Relaxed structures from a DFT study of Ni on Ga's site at the Ga core of the 30° Shockley partial in GaP (F-43m)

They can include metastable forms and reference structures, such as a clean host or a free molecule. Learned potentials proposed many of the starting structures, and made any amorphous part.

The defect in the dipole's cell (Ga287NiP288, charge +1), relaxed in r2SCAN:
576
Lattice="20.6184 -18.908 0.9328 19.5518 18.908 -0.8187 0 0 15.4207" pbc="T T T"
P 12.013 9.056 -0.34
Ga 27.625 9.81 -0.271
P 16.529 5.903 -0.171
Ga 25.434 6.673 -0.188
P 18.736 9.039 -0.157
P 25.409 9.028 -0.197
Ga 14.256 9.836 -0.224
Ga 20.964 9.819 -0.15
P 14.282 12.207 -0.205
P 21.064 2.744 -0.056
Ga 16.593 3.545 -0.104
Ga 23.278 3.532 -0.08
P 23.218 5.889 -0.137
Ga 18.76 6.68 -0.139
P 20.967 12.178 -0.121
Ga 16.528 12.98 -0.131
Ga 23.189 12.96 -0.147
P 16.59 15.342 -0.051
P 23.212 15.319 -0.078
Ga 18.835 16.139 -0.025
P 12.47 -0.444 0.143
P 18.963 -0.398 0.074
Ga 14.623 0.399 0.058
Ga 21.177 0.387 0.061
Ga 25.832 -2.733 0.245
Ga 12.492 -2.811 0.278
P 28.171 -6.652 0.395
Ga 10.315 -6.067 0.45
P 30.417 -3.408 0.403
Ga 30.405 -5.81 0.493
P 10.346 -3.751 0.455
P 8.072 -6.754 0.571
Ga 5.865 -2.793 0.685
Ga 32.675 -2.639 0.775
P 5.909 -0.414 0.82
Ga 3.762 0.426 0.923
P 39.644 -0.401 1.056
P 32.958 -0.23 1.104
Ga 37.442 0.407 1.112
P 4.063 2.775 1.15
Ga 6.332 3.545 1.217
P 6.387 5.909 1.319
Ga 33.154 3.54 1.403
P 33.188 5.903 1.461
Ga 8.64 6.668 1.502
P 9.214 -0.606 1.615
Ni 30.98 0.419 1.611
P 31.005 2.589 1.593
P 10.985 2.698 1.627
Ga 28.768 6.692 1.615
P 28.75 9.043 1.635
Ga 10.893 9.87 1.562
Ga 13.211 3.535 1.737
P 13.159 5.898 1.661
P 26.555 5.902 1.732
Ga 15.396 6.686 1.741
P 15.382 9.05 1.715
Ga 24.297 9.811 1.737
P 17.718 2.75 1.847
Ga 26.596 3.547 1.779
P 19.879 5.892 1.797
Ga 22.102 6.674 1.789
P 22.076 9.032 1.774
Ga 17.619 9.826 1.768
P 17.635 12.189 1.797
P 24.294 12.168 1.763
Ga 19.868 12.972 1.816
P 24.395 2.747 1.854
Ga 19.94 3.534 1.858
P 19.919 15.334 1.893
Ga 22.147 16.132 1.878
P 15.646 -0.4 2.038
P 22.323 -0.402 1.991
P 28.983 -0.219 2.017
Ga 11.304 0.374 1.996
Ga 17.855 0.394 1.999
Ga 24.535 0.39 1.96
P 18.023 -16.133 2.107
Ga 20.247 -15.336 2.08
P 20.23 -3.544 2.114
Ga 15.774 -2.759 2.136
Ga 22.454 -2.759 2.12
P 20.304 -12.975 2.159
Ga 15.858 -12.206 2.211
Ga 22.537 -12.187 2.173
P 15.86 -9.845 2.24
P 22.559 -9.822 2.203
Ga 18.083 -9.051 2.2
Ga 24.796 -9.035 2.249
P 18.062 -6.691 2.188
P 24.794 -6.664 2.227
Ga 20.287 -5.903 2.175
P 13.57 -3.567 2.223
P 27.007 -3.478 2.214
Ga 13.61 -5.927 2.262
Ga 27.034 -5.861 2.297
Ga 9.191 -2.895 2.306
Ga 29.251 -2.619 2.273
P 29.28 -9.855 2.396
Ga 11.418 -9.088 2.367
P 11.404 -6.737 2.396
P 31.529 -6.65 2.447
Ga 6.958 -5.969 2.509
Ga 33.775 -5.878 2.631
P 6.976 -3.616 2.559
Ga 7.216 0.39 2.628
P 33.82 -3.494 2.697
Ga 36.097 -2.755 2.81
P 2.737 -0.407 2.856
Ga 0.542 0.408 2.909
P 36.296 -0.394 3.017
Ga 34.109 0.452 3.049
P 7.501 2.711 3.132
P 34.268 2.798 3.315
Ga 32.096 6.691 3.406
Ga 9.78 3.448 3.479
Ga 29.885 3.543 3.469
P 9.774 5.84 3.461
P 29.882 5.903 3.514
P 12.012 9.053 3.514
Ga 12.011 6.67 3.564
Ga 14.252 9.845 3.626
Ga 27.634 9.819 3.573
P 14.27 12.221 3.642
P 14.347 2.745 3.707
P 27.69 2.774 3.725
P 16.523 5.895 3.684
P 23.222 5.893 3.716
Ga 18.756 6.677 3.717
Ga 25.437 6.683 3.662
P 18.737 9.038 3.698
P 25.414 9.038 3.655
Ga 20.966 9.821 3.705
P 20.979 12.183 3.732
Ga 16.518 12.981 3.722
Ga 23.205 12.969 3.707
P 21.066 2.746 3.796
Ga 16.583 3.534 3.754
Ga 23.277 3.535 3.773
P 16.572 15.344 3.802
P 23.258 15.334 3.774
Ga 18.815 16.136 3.83
P 18.996 -0.401 3.919
P 25.594 -0.405 3.944
Ga 14.47 0.393 3.936
Ga 21.2 0.39 3.904
Ga 27.761 0.423 3.882
P 21.34 -16.133 4.003
Ga 23.579 -15.336 4.017
Ga 19.109 -2.759 4.032
P 12.228 -0.42 4.04
Ga 16.932 -15.33 4.053
P 16.968 -12.974 4.127
P 23.644 -12.976 4.104
Ga 19.192 -12.186 4.094
P 19.201 -9.827 4.125
Ga 21.43 -9.043 4.126
P 21.412 -6.684 4.111
Ga 16.949 -5.911 4.117
Ga 23.643 -5.904 4.139
P 16.896 -3.552 4.059
P 23.588 -3.545 4.071
Ga 12.438 -2.775 4.137
Ga 25.816 -2.754 4.109
Ga 25.886 -12.196 4.169
P 25.916 -9.827 4.19
Ga 14.754 -9.065 4.178
P 14.734 -6.708 4.172
P 12.541 -9.871 4.258
Ga 28.158 -9.043 4.297
P 28.167 -6.66 4.252
Ga 10.26 -5.91 4.311
Ga 30.406 -5.841 4.344
P 10.222 -3.518 4.324
P 30.427 -3.445 4.261
P 8.063 -6.734 4.422
Ga 5.939 -2.794 4.533
Ga 32.702 -2.746 4.644
P 6.191 -0.425 4.63
Ga 3.946 0.397 4.745
P 39.575 -0.403 4.916
P 32.966 -0.387 4.969
Ga 37.377 0.41 4.973
P 4.094 2.761 4.995
Ga 6.351 3.533 5.058
P 6.396 5.901 5.163
Ga 30.95 0.629 5.324
Ga 33.21 3.623 5.269
P 33.205 5.962 5.329
Ga 8.644 6.665 5.35
Ga 10.892 9.863 5.418
P 10.943 2.674 5.507
P 30.98 2.908 5.451
P 13.147 5.882 5.521
Ga 28.764 6.688 5.463
P 28.75 9.04 5.477
Ga 13.191 3.511 5.602
Ga 26.578 3.562 5.646
P 26.548 5.912 5.587
Ga 15.388 6.678 5.594
Ga 22.103 6.672 5.643
P 15.377 9.046 5.564
P 22.075 9.029 5.629
Ga 17.617 9.823 5.62
Ga 24.296 9.807 5.593
P 17.635 12.186 5.644
P 24.289 12.162 5.623
P 24.382 2.75 5.712
P 17.723 2.751 5.699
Ga 19.944 3.534 5.712
P 19.881 5.892 5.651
Ga 19.869 12.972 5.665
P 19.924 15.334 5.734
Ga 22.153 16.136 5.716
P 15.667 -0.405 5.835
P 28.956 -0.386 5.827
Ga 17.87 0.394 5.82
Ga 24.479 0.394 5.846
Ga 20.234 -15.336 5.939
P 22.285 -0.405 5.861
P 18.006 -16.135 5.969
P 20.294 -12.977 6.015
Ga 22.526 -12.187 6.029
P 18.063 -6.685 6.048
Ga 20.286 -5.902 6.034
P 13.573 -3.572 6.043
P 20.226 -3.544 5.975
Ga 15.776 -2.764 5.975
Ga 22.447 -2.761 5.98
Ga 11.176 0.364 6.045
Ga 15.873 -12.177 6.071
P 15.867 -9.824 6.101
P 22.549 -9.826 6.058
Ga 18.089 -9.042 6.059
Ga 24.786 -9.047 6.107
P 24.779 -6.682 6.083
Ga 13.615 -5.932 6.1
P 26.981 -3.526 6.073
Ga 29.226 -2.738 6.136
P 29.279 -9.86 6.248
Ga 11.418 -9.093 6.185
P 11.407 -6.743 6.185
Ga 27.017 -5.895 6.157
P 31.527 -6.661 6.307
Ga 6.953 -5.98 6.374
Ga 9.159 -2.893 6.373
Ga 33.776 -5.899 6.504
P 6.953 -3.632 6.452
P 33.819 -3.529 6.589
P 2.765 -0.4 6.641
Ga 36.086 -2.763 6.672
Ga 0.561 0.407 6.708
Ga 7.088 0.407 6.681
P 36.239 -0.395 6.882
Ga 34.035 0.438 6.999
P 7.464 2.737 7.009
P 9.159 -0.6 7.06
P 34.238 2.793 7.183
Ga 9.757 3.466 7.349
P 9.765 5.851 7.319
Ga 32.09 6.733 7.279
Ga 29.857 3.62 7.429
P 29.87 5.961 7.391
Ga 12.008 6.671 7.42
P 12.013 9.051 7.371
Ga 27.627 9.807 7.423
P 16.528 5.905 7.538
Ga 25.434 6.678 7.526
P 25.409 9.031 7.511
Ga 14.256 9.832 7.483
P 14.282 12.2 7.5
P 14.37 2.745 7.56
P 27.687 2.779 7.568
Ga 16.593 3.546 7.606
Ga 23.274 3.535 7.637
P 23.218 5.891 7.574
Ga 18.76 6.68 7.571
P 18.736 9.039 7.552
Ga 20.964 9.818 7.56
P 20.968 12.177 7.587
Ga 16.527 12.976 7.574
Ga 23.19 12.958 7.562
P 16.59 15.338 7.648
P 23.213 15.318 7.631
Ga 27.806 0.432 7.724
P 21.061 2.745 7.656
Ga 18.834 16.137 7.678
P 21.347 -16.136 7.847
P 18.957 -0.397 7.784
P 25.621 -0.4 7.767
Ga 14.625 0.399 7.768
Ga 21.169 0.388 7.774
Ga 16.913 -15.337 7.914
Ga 23.586 -15.341 7.86
P 23.646 -12.981 7.95
P 16.881 -3.542 7.917
P 23.586 -3.545 7.926
Ga 19.097 -2.755 7.889
P 12.471 -0.443 7.853
P 16.963 -12.977 7.984
Ga 19.188 -12.19 7.952
Ga 25.89 -12.209 8.019
P 19.201 -9.83 7.982
P 25.915 -9.839 8.044
Ga 14.748 -9.047 8.038
Ga 21.429 -9.046 7.984
P 14.722 -6.69 8.032
P 21.411 -6.686 7.968
Ga 16.941 -5.902 7.974
Ga 23.641 -5.905 7.995
Ga 12.493 -2.811 7.988
Ga 25.813 -2.754 7.965
P 12.526 -9.824 8.119
P 28.164 -6.673 8.11
P 30.423 -3.46 8.129
Ga 28.157 -9.053 8.153
Ga 10.317 -6.068 8.156
Ga 30.404 -5.849 8.204
P 10.347 -3.752 8.164
P 8.074 -6.756 8.273
Ga 5.867 -2.796 8.394
Ga 32.695 -2.7 8.52
P 5.912 -0.417 8.528
Ga 3.766 0.424 8.627
P 39.631 -0.401 8.747
Ga 37.425 0.403 8.797
P 32.851 -0.348 8.892
P 4.065 2.773 8.859
Ga 6.333 3.543 8.927
P 6.386 5.906 9.03
Ga 33.163 3.613 9.145
P 33.202 5.957 9.182
Ga 8.639 6.664 9.214
P 9.216 -0.607 9.325
P 10.985 2.698 9.338
P 30.953 2.882 9.327
Ga 28.752 6.733 9.333
P 28.744 9.073 9.343
Ga 10.892 9.861 9.275
Ga 13.211 3.535 9.448
P 13.158 5.898 9.374
P 26.554 5.906 9.445
P 15.381 9.05 9.426
Ga 24.3 9.813 9.449
Ga 26.598 3.548 9.518
P 19.88 5.894 9.508
Ga 15.396 6.686 9.452
Ga 22.104 6.675 9.502
P 22.078 9.033 9.485
Ga 17.619 9.826 9.477
P 17.635 12.188 9.504
P 24.295 12.168 9.473
Ga 19.867 12.972 9.524
P 28.876 -0.391 9.642
P 24.395 2.749 9.569
P 17.718 2.752 9.559
Ga 19.941 3.535 9.572
P 19.919 15.333 9.598
Ga 22.148 16.131 9.585
P 22.308 -0.403 9.705
Ga 11.304 0.373 9.706
Ga 17.857 0.397 9.713
Ga 24.512 0.392 9.688
P 18.014 -16.139 9.815
Ga 20.24 -15.341 9.787
P 20.227 -3.542 9.825
Ga 15.776 -2.756 9.847
Ga 22.449 -2.759 9.834
P 15.647 -0.397 9.75
P 20.298 -12.981 9.868
Ga 15.867 -12.177 9.926
Ga 22.53 -12.195 9.883
P 22.549 -9.833 9.913
Ga 18.089 -9.041 9.912
P 18.064 -6.684 9.899
P 24.774 -6.689 9.938
Ga 20.287 -5.901 9.887
P 13.572 -3.562 9.933
P 26.965 -3.537 9.927
P 15.868 -9.824 9.952
Ga 24.784 -9.052 9.96
Ga 13.612 -5.921 9.973
Ga 27.009 -5.9 10.01
Ga 9.192 -2.897 10.016
Ga 29.194 -2.715 9.975
Ga 30.935 0.624 9.959
P 29.278 -9.862 10.108
Ga 11.419 -9.076 10.08
P 11.405 -6.728 10.107
P 31.532 -6.665 10.163
Ga 6.962 -5.976 10.218
P 6.977 -3.62 10.268
Ga 7.216 0.388 10.338
Ga 33.784 -5.908 10.352
P 33.842 -3.545 10.423
Ga 36.108 -2.773 10.518
P 2.739 -0.408 10.556
Ga 0.545 0.407 10.601
P 36.34 -0.413 10.71
Ga 34.15 0.374 10.786
P 7.501 2.709 10.843
P 34.256 2.759 11.016
Ga 32.099 6.723 11.132
Ga 9.779 3.447 11.191
P 9.774 5.839 11.173
P 12.012 9.052 11.23
Ga 29.885 3.694 11.27
P 29.862 6.013 11.253
Ga 12.011 6.67 11.277
Ga 14.254 9.837 11.343
Ga 27.635 9.82 11.297
P 14.347 2.745 11.418
P 27.726 2.76 11.427
P 16.523 5.897 11.396
P 23.226 5.894 11.429
Ga 18.757 6.678 11.428
Ga 25.442 6.685 11.379
P 18.737 9.039 11.408
P 25.415 9.04 11.368
Ga 20.967 9.822 11.415
P 14.275 12.208 11.365
P 20.978 12.185 11.442
Ga 16.522 12.974 11.434
Ga 23.205 12.97 11.417
P 21.069 2.748 11.51
Ga 16.583 3.535 11.466
Ga 23.282 3.535 11.491
P 16.581 15.334 11.513
P 23.257 15.335 11.484
Ga 18.821 16.133 11.539
P 19 -0.398 11.634
P 25.605 -0.401 11.643
Ga 14.471 0.394 11.648
Ga 21.205 0.391 11.625
Ga 27.799 0.381 11.591
P 21.341 -16.135 11.707
Ga 23.579 -15.338 11.725
Ga 19.111 -2.756 11.745
Ga 16.912 -15.34 11.759
P 16.966 -12.979 11.835
P 23.644 -12.977 11.813
Ga 19.189 -12.19 11.805
P 19.2 -9.829 11.836
Ga 21.428 -9.045 11.838
P 21.409 -6.685 11.823
Ga 16.953 -5.904 11.829
P 16.899 -3.546 11.772
P 23.583 -3.546 11.782
Ga 12.439 -2.773 11.849
Ga 25.81 -2.753 11.821
P 12.229 -0.419 11.752
Ga 25.886 -12.197 11.88
P 25.916 -9.829 11.901
Ga 14.76 -9.049 11.892
P 14.738 -6.696 11.885
Ga 23.64 -5.906 11.851
P 12.548 -9.845 11.975
Ga 28.159 -9.042 12.008
P 28.17 -6.662 11.961
Ga 10.261 -5.908 12.025
P 10.222 -3.516 12.036
P 30.439 -3.435 11.963
P 8.064 -6.732 12.139
Ga 30.409 -5.826 12.051
Ga 5.938 -2.796 12.243
P 6.187 -0.426 12.34
Ga 32.738 -2.728 12.352
Ga 3.94 0.398 12.453
Ga 31.02 0.619 12.451
P 39.606 -0.407 12.616
P 33.083 -0.408 12.732
Ga 37.42 0.407 12.666
P 4.093 2.761 12.705
Ga 6.35 3.534 12.768
P 6.397 5.903 12.874
Ga 33.198 3.61 12.97
P 33.214 5.955 13.035
P 31.003 2.863 13.134
Ga 8.644 6.669 13.062
Ga 10.892 9.875 13.13
P 10.942 2.674 13.218
P 13.148 5.882 13.233
Ga 28.763 6.701 13.22
P 28.749 9.052 13.214
Ga 13.191 3.511 13.313
Ga 26.604 3.548 13.34
P 26.554 5.905 13.3
Ga 15.389 6.677 13.307
P 15.379 9.044 13.281
P 22.075 9.03 13.34
Ga 17.618 9.823 13.333
Ga 24.296 9.808 13.305
P 24.288 12.163 13.335
P 24.399 2.749 13.423
P 17.723 2.751 13.41
Ga 19.944 3.535 13.424
P 19.881 5.893 13.362
Ga 22.104 6.673 13.354
P 17.636 12.186 13.36
Ga 19.869 12.973 13.377
P 19.924 15.335 13.449
Ga 22.153 16.138 13.428
P 15.668 -0.404 13.547
P 29.076 -0.322 13.49
Ga 17.871 0.395 13.534
Ga 20.237 -15.335 13.643
P 22.308 -0.401 13.576
Ga 24.514 0.392 13.561
P 18.013 -16.135 13.667
P 20.298 -12.975 13.724
Ga 22.529 -12.184 13.739
Ga 20.289 -5.899 13.746
P 20.23 -3.541 13.687
Ga 15.777 -2.762 13.687
Ga 22.452 -2.757 13.693
Ga 15.874 -12.176 13.778
P 15.872 -9.822 13.811
P 22.553 -9.823 13.769
Ga 18.092 -9.039 13.77
Ga 24.789 -9.04 13.816
P 18.066 -6.682 13.76
P 24.785 -6.675 13.792
Ga 13.615 -5.929 13.813
P 13.574 -3.57 13.755
P 26.994 -3.51 13.774
Ga 29.228 -2.66 13.808
Ga 11.174 0.364 13.756
Ga 11.419 -9.088 13.904
P 11.407 -6.739 13.9
Ga 27.023 -5.877 13.86
P 29.281 -9.855 13.961
P 31.527 -6.645 14.02
Ga 6.953 -5.98 14.09
Ga 9.158 -2.892 14.085
Ga 33.778 -5.892 14.222
P 6.951 -3.632 14.164
P 33.83 -3.52 14.303
Ga 36.103 -2.764 14.383
P 2.765 -0.399 14.356
Ga 0.562 0.409 14.425
Ga 7.084 0.407 14.392
P 36.35 -0.408 14.589
Ga 34.176 0.421 14.65
P 7.463 2.738 14.72
P 9.156 -0.6 14.771
P 34.274 2.783 14.867
P 9.766 5.853 15.03
Ga 32.091 6.712 14.982
Ga 9.756 3.468 15.059
Ga 29.926 3.511 15.129
P 29.893 5.888 15.117
Ga 12.008 6.674 15.131
P 14.369 2.745 15.271
P 27.71 2.78 15.271
Ga 27.91 0.44 15.413
P 25.69 -0.383 15.477
P 21.346 -16.133 15.556
Ga 16.929 -15.332 15.617
Ga 23.586 -15.339 15.57
P 16.881 -3.544 15.629
P 23.602 -3.534 15.636
Ga 19.098 -2.755 15.6
P 16.972 -12.975 15.69
P 23.649 -12.977 15.66
Ga 19.194 -12.186 15.662
Ga 25.893 -12.202 15.729
P 19.206 -9.827 15.692
Ga 14.747 -9.055 15.747
Ga 21.434 -9.04 15.695
P 14.721 -6.697 15.743
P 21.419 -6.68 15.678
Ga 16.94 -5.905 15.685
Ga 23.651 -5.894 15.704
P 12.527 -9.84 15.83
P 25.92 -9.829 15.754
Ga 28.161 -9.037 15.863
